{"compound": "Ga6Np", "space_group": "I4/mcm", "method": "r2SCAN", "net magnetization [μB/atom]": 0.00}
{"compound": "Be3BN3", "space_group": "P63/m", "method": "r2SCAN", "net magnetization [μB/atom]": 0.00}
{"compound": "Ir3OsNi2", "space_group": "P4/mmm", "method": "r2SCAN", "net magnetization [μB/atom]": 0.00}
{"compound": "SnIn3K", "space_group": "P4/nmm", "method": "r2SCAN", "net magnetization [μB/atom]": 0.00}